Si(100)-(2×1):H with one H bonded to each Si of every dimer, band of the C-O stretch of O bonded to C and Ir (mixed with the C-C stretch of CH bonded to two C; the higher in wavenumber of 2 such; 2 modes per cell) at the reacting site after the step Si-H* + Ir(acac)3 → Si-Ir(acac)2* + Hacac, 1.2 nm² cell / r²SCAN+rVV10 (remark: not checked against measurements; the product may have lower forms) / infrared intensity I_⊥ (per cell, field perpendicular to the surface plane) 33 km/mol
one adsorbed Nb atom on an Pd(100) substrate / transition-state theory on RPBE with PBEsol's prefactor (remark: the same calculation in r2SCAN+rVV10 missed its lab check on barriers; the adatom is metastable, as it's lower once it enters or rearranges the surface; the program warned about an electronic state; the slab's magnetism may be an artefact) / Γ_hop per path in the easiest direction at 25 °C 6e-18 s⁻¹ / Γ_hop per path in the easiest direction at 100 °C 5.9e-12 s⁻¹ / Γ_hop per path in the easiest direction at 250 °C 4e-05 s⁻¹ / Γ_hop per path in the easiest direction at 400 °C 0.25 s⁻¹
amorphous ternary oxide containing indium and gallium in a mole ratio of 2 to 1, O atom (bonded to 2 In and 1 Ga; 2.72 Å from the defect) at interstitial H (charge -1; as H on metal; nearest metals Ga at 1.6 Å, In at 2.1 Å, In at 2.6 Å, In at 3.2 Å and In at 3.5 Å) / DFT-r2SCAN (remark: not checked against measurements; a learned potential made the glass; usually not the lowest form at this charge; without the cell's charged background, about 0.2 eV higher per unit of positive charge; with the core hole its sign may differ) / initial-state ΔBE(O 1s) vs. the O mean in the defect-free film -0.37 eV / O 1s binding energy shift in the initial-state approximation, relative to the same atom without the defect -0.16 eV
hafnon (hafnium(IV) silicate), pair made of Si on the Hf site and La on the Hf site, charge -2, spin 1/2, about C1 symmetry, nucleus: O with 2 Si at 1.64 to 1.71 Å and 1 La at 2.46 Å, 1.71 Å from the atom with the most spin / PBEsol on HSE06 geometries / ¹⁷O isotropic hyperfine coupling constant -60.8 MHz / axial component of the ¹⁷O hyperfine tensor, (A∥ − A_iso)/2 -5.66 MHz / ¹⁷O NQCC -5.69 MHz / Voronoi spin population of the atom 0.039 electrons
a-Ga2O3, O atom (bonded to 3 Ga; 2.96 Å from the defect) at an O vacancy (charge 0; the missing O was bonded to 3 Ga; nearest metals Ga at 1.4 Å, Ga at 1.8 Å, Ga at 2.2 Å, Ga at 2.8 Å and Ga at 3.0 Å) / DFT-r2SCAN (remark: such values missed their lab check; a learned potential made the glass) / C_Q(¹⁷O) 5.32 MHz / η (EFG) 0.27
amorphous oxide with a metal composition of In:Ga:Zn = 1:1:2, Zn atom (bonded to 4 O; 2.86 Å from the defect) at interstitial H (charge -1; as a hydroxyl; nearest metals Zn at 2.4 Å, In at 2.6 Å, In at 2.7 Å, Ga at 2.9 Å and Zn at 2.9 Å) / DFT-r2SCAN (remark: not checked against measurements; a learned potential made the glass; it may ionize in a larger cell; metals trap two of the electrons, and in HSE06 such forms are almost never as stable as charge +1; includes a lasting rearrangement of the glass; without the cell's charged background, about 0.2 eV higher per unit of positive charge; with the core hole its sign may differ) / initial-state ΔBE(Zn 1s) vs. the Zn mean in the defect-free film 0.21 eV / Zn 1s binding energy shift in the initial-state approximation, relative to the same atom without the defect -0.25 eV
diamond-cubic germanium, pair made of N at a substitutional site and Ga at a substitutional site, at the measured lattice, charge -1, spin 1/2, about C3v symmetry, nucleus: Ge with 4 Ge at 2.45 to 2.46 Å, 8.27 Å from the atom with the most spin, mean of 6 alike / DD-PBE0 on HSE06 geometries (remark: the cell is far too small for this state; sensitive to the k-mesh) / Voronoi spin population of the atom 0.009 electrons
ferroelectric orthorhombic hafnium(IV) oxide, Zr on the Hf site, charge -1, spin 1/2, about C1 symmetry, nucleus: O with 3 Hf at 2.12 to 2.24 Å and 1 Zr at 2.22 Å, 2.22 Å from the atom with the most spin / DFT-HSE06 (remark: the electron may be partly the host's own) / ¹⁷O HFC principal value A_ii (lowest in magnitude) -0.41 MHz / principal component of A(¹⁷O) with the second-largest magnitude 0.57 MHz / ¹⁷O principal hyperfine coupling constant (largest in magnitude) -16.3 MHz / core contribution to the ¹⁷O Fermi contact term 3.10 MHz
Al3Ni2 in P-3m1, Sc on the Al site, the lowest of the inequivalent sites, rich limits set by the pure elements or spontaneous vacancies, ignoring other compounds / DFT-r2SCAN (remark: not checked against measurements) / defect formation energy of dissolved Sc, Ni-rich chemical potentials, bulk Sc reference -0.31 eV / defect formation energy of dissolved Sc, Al-rich chemical potentials, bulk Sc reference 0.76 eV
a Si vacancy near the interface of SiO2 on 4H-SiC(11-20), 2.3 Å into the 4H-SiC from interface 1, at a site bonded to 4 C / DFT-HSE06 (remark: one site in one model; the defect moves or rebonds away from this site; a broken-symmetry spin state; this method missed its lab check) / vertical (0 → -1) level relative to the valence band maximum of 4H-SiC 2.99 eV / E_rel (q: 0 → -1, after the vertical transition) 0.53 eV / vertical (-1 → 0) level relative to the valence band maximum of 4H-SiC 1.91 eV / E_rel (q: -1 → 0, after the vertical transition) 0.54 eV / ΔQ (0/-1) 2.0 amu^½ Å
wurtzite GaN in P63mc, Li on Ga's site next to Mg on Ga's site, net spin 1 μB at charge 0 and 2 μB at charge -1, in a metastable form at charge 0 / HISS (remark: may be a broken-symmetry spin state; such barriers missed their lab check, and real ones can be far lower) / classical hole capture barrier at charge -1 from the configuration coordinate diagram 0.00 eV / Marcus-theory energy barrier to hole capture, initial charge -1 0.00 eV
freestanding (101)-oriented tetragonal Hf0.5Zr0.5O2 (P42/nmc) thin film with a thickness of 5 cation layers, indexed on a 3.6 × 3.6 × 5.2 Å cell, Hf and Zr in alternate planes, with 3 NH3 taken up on each face per 45 Å² cell / r²SCAN+rVV10 (remark: the same calculation in HSE06 missed its lab check; it may have no barrier to the lower form; sensitive to the arrangement of H; only metastable; the k-mesh can miss a band edge) / ionization energy from the bulk VBM at the surface with the higher vacuum level 5.22 eV
CuZn in Pm-3m, in tension along [111], other stresses relaxed / RPBE (remark: the same calculation in r2SCAN missed its lab check; in r2SCAN an instability sets in before the peak) / ideal tensile strength σ_ideal at the first Cauchy stress maximum 12.1 GPa
wurtzite zinc monoxide in P6_3mc, pair made of a Zn vacancy and Ag on the Zn site, net spin 2 μB at charge +1 and 1 μB at charge 0 / DD-r²SCAN (remark: the spin is unsure; such values missed their lab check) / E_em for electron capture at q = +1 (vertical, if radiative) 1.94 eV / vertical optical transition energy for electron ionization at q = 0 3.33 eV / vertical absorption energy for exciting a valence band electron to the defect at charge +1 1.41 eV
niobium(III) nitride in P-6m2, Pt on the Nb site / RPBE on r²SCAN geometries (remark: not checked against measurements) / dissolution energy of Pt with elemental bulk Pt and Nb as reference states 4.32 eV
Si2H6 on Si-terminated tetragonal WSi2(112) with 8.0 preadsorbed Cl atoms per nm², 1.24 nm² cell / RPBE//rev-vdW-DF2 (remark: the same calculation in rev-vdW-DF2 missed its lab check on clean surfaces; the surface itself rearranges; the layer has a lower arrangement that the search missed; may include a further rebuilding of the surface) / adsorption energy (negative values indicate binding) 0.24 eV / adsorption energy penalty vs. the clean surface (positive = weaker binding) 0.04 eV
one adsorbed Zn atom on an Ag(100) substrate / DFT-PBEsol (remark: the same calculation in r2SCAN+rVV10 missed its lab check on metal adatoms) / adatom binding energy relative to the free atom (negative = bound) -1.340 eV
subsurface oxygen occupying an interstitial position in Si-terminated tetragonal MoSi2(112), the most weakly bound atom of an adsorbed layer of 9.7 O atoms/nm² (8 per cell), with the others left on the surface, most stable site up to 2.15 Å deep / rev-vdW-DF2 (remark: the layer reconstructs the surface, and other reconstructions may be lower; a whole plane shifted sideways, so it may depend on the slab's size; metastable, as a structure with a displaced host atom lies over 1 eV lower) / maximum host-atom displacement induced by all O atoms in the cell 1.71 Å / energy cost of the host-lattice distortion caused by all O atoms in the cell together 5.46 eV
N2TaTi in I4_1/amd, migration of the Ga_N–V_N pair, an ordered alloy / RPBE on r²SCAN geometries (remark: the same calculation in r2SCAN missed its lab check) / activation energy of diffusion at a fixed vacancy concentration 2.00 eV
amorphous In-Ga-Zn oxide (In:Ga:Zn = 3:2:1), Zn atom (bonded to 4 O; 3.74 Å from the defect) at an O vacancy (charge +2; the missing O was bonded to 1 In, 1 Ga and 1 Zn; nearest metals Ga at 2.2 Å, In at 2.5 Å, Zn at 2.6 Å, In at 3.1 Å and Ga at 3.5 Å) / HSE06 on r²SCAN geometries (remark: such values missed their lab check; a learned potential made the glass) / ⁶⁷Zn quadrupolar coupling constant C_Q -26.2 MHz
dipalladium silicide in P-62m, Mg diffusion by exchange with a vacancy, on Pd's site, paired with a vacancy of Pd, rich limits set by the pure elements or spontaneous vacancies, ignoring other compounds / DFT-r2SCAN (remark: this method missed its lab check; the whole cell distorts, so it may depend on the cell's size; diffusion in real samples may be far faster) / diffusion activation energy at the equilibrium vacancy concentration under Pd-rich conditions 2.72 eV / diffusion activation energy at the equilibrium vacancy concentration under Si-rich conditions 1.68 eV
surface reaction Hf(NH3)Br2(ads) → Hf(HBr)(NH2)Br(ads) on HfN(100) with Hf/N termination / harmonic transition-state theory on RPBE//rev-vdW-DF2 (remark: only an estimate, as no saddle converged) / log10 k_f(200 °C) in s⁻¹ -2.7 / log10 k_f(300 °C) in s⁻¹ 0.0 / log10 k_f(400 °C) in s⁻¹ 1.9 / log10 of the reverse rate constant in s⁻¹ at 300 °C 12.0
pre-reaction complex for the gas-phase abstraction reaction W(CH3)6 + OH → W(CH2)(CH3)5 + H2O, doublet / ωB97X-D3(BJ) / S − S(separated reactants) at 298 K and 1 bar -109.4 J/(mol K) / sum of Hirshfeld atomic charges Σq over the fragment from reactant 1 -0.01 e / integrated spin density on the atoms of reactant 1 0.03
pristine (010) facet of Pnma NiSi (smallest lattice constant b), surface Ni atom (bonded to 4 Si, and to N of the adsorbate; 0.4 Å above the adsorbate-free surface's top heavy atom) beside intact adsorbed Ta(NMe2)5, coverage 0.44 per nm² / r²SCAN on r²SCAN+rVV10 geometries (remark: the thin slab distorts; the surface is metastable, as it has a lower form; at best metastable, as a reacted form is lower) / Ni Bader charge (ground state) -0.24 e / QTAIM charge of Ni in the presence of the core hole, including the hole's charge 0.08 e
titanium(III) nitride in Fm-3m, C bound to the Ti vacancy, C next to 1 N, host N displaced off the lattice sites / DFT-r2SCAN (remark: not checked against measurements) / binding energy of interstitial carbon to the vacancy excluding ZPE (positive for attraction) 1.20 eV / binding energy E_b between the vacancy and the C interstitial (zero-point vibrations included, positive if binding is favourable) 1.17 eV
Al2O3/cation-terminated In0.5Ga0.5As(001), O atom (bonded to 3 Al at 1.76 to 1.84 Å; 3.4 Å from the defect's centre; 2.3 Å into the amorphous Al2O3 from the interface) at a Ga dangling bond (backed by two As and one O) with added F (charge 0; 0.1 Å into the In0.5Ga0.5As from the interface) in a stack / r²SCAN ΔSCF on HSE06 geometries (remark: atoms' shifts narrowly missed their lab check; one small model of the interface; the alloy is an ordered stand-in) / O 1s core-electron binding energy shift (ΔCEBE), zeroed at the interior average of the amorphous Al2O3 film without the defect -0.29 eV
(101) surface of α-cristobalite SiO2 with a single-silanol density of 4.9 nm⁻², etch step (*O)3SiF + HCl(g) + H2O(g) → (*O)2SiClF + *OH + H2O(g) (HCl breaking the Si-O back bond, with H2O as the proton's relay), 1.63 nm² cell / HSE06-D3(BJ)//r²SCAN+rVV10 with a CCSD(T) cluster correction (remark: not checked against measurements; a proton is already shared or passed in the adsorbed state) / co-adsorption energy of the two reactant molecules (negative if bound) -1.11 eV
cubic SrTiO3 in Pm-3m, Sc on Sr's site / DD-RSH-CAM (remark: this method missed its lab check on levels) / zero-phonon energy for hole capture at a centre of charge 0 3.88 eV / reorganisation energy λ for hole capture by a centre of charge 0 0.97 eV / avg. phonon energy (h⁺ capture at q = 0) 92 meV / lower bound on the Huang–Rhys factor S for hole capture in charge state 0 10.5 / crossing-point barrier for nonradiative multiphonon hole capture by the center in charge state 0 2.20 eV / emission peak energy for radiative hole capture in charge state 0 2.91 eV
amorphous ternary oxide containing indium and gallium in a mole ratio of 1 to 2, Ga atom (bonded to 4 O; to 5 O without the defect; 3.40 Å from the defect) at interstitial H (charge -1; as a hydroxyl; nearest metals Ga at 2.4 Å, Ga at 2.6 Å, In at 2.7 Å, Ga at 2.9 Å and In at 2.9 Å) / DFT-r2SCAN (remark: not checked against measurements; a learned potential made the glass; metals trap two of the electrons, and in HSE06 such forms are almost never as stable as charge +1; includes a lasting rearrangement of the glass; without the cell's charged background, about 0.2 eV higher per unit of positive charge; with the core hole its sign may differ) / initial-state ΔBE(Ga 1s) vs. the Ga mean in the defect-free film 0.04 eV / Ga 1s binding energy shift in the initial-state approximation, relative to the same atom without the defect 0.47 eV
amorphous Ga-Zn oxide (Ga:Zn = 1:1), O atom (bonded to 1 Ga and 3 Zn at 1.88 to 2.22 Å), defect-free, quenched sample 5 / HSE06 on r²SCAN geometries (remark: such values missed their lab check; a learned potential made the glass; the sign means little, as η is near 1) / C_Q(¹⁷O) -3.64 MHz
gaseous Co2(CO)8, name: dicobalt octacarbonyl / ωB97M-V//ωB97X-D3(BJ) (remark: spin-contaminated) / negative-ion energy change on relaxing from the neutral's geometry -0.68 eV
IM3 in the aqueous-phase attack of H3PO4 on the Hf-O bond of Hf(OH)3-OHf(OH)3 (HfO2 cluster model), 1 further explicit water, etchant at 1 mol/L, a path on which the metal first binds the new group; at this point: with the bond whole and a new group other than water on the metal / ωB97M-V/SMD//B3LYP-D4 / WBI of the Hf–O bond to the leaving group 0.52 / partial charge on the central Hf from IAO population analysis 1.74 e / IAO charge on the leaving O -0.78 e